Computed values

1. C dangling bond (backed by three C, a C on a Si site of the top layer) with added CH3 near the interface of SiO2 on the polar faces of 4H-SiC (model 4), 1.1 Å from the SiO2/4H-SiC(0001) Si-face interface (interface 1), on the 4H-SiC side: r2SCAN (remark: one site in one model; shallow levels aren't counted; a lower structure may be missing; its depth differs with its charge) lowest-energy charge state throughout the 4H-SiC gap 0.00 e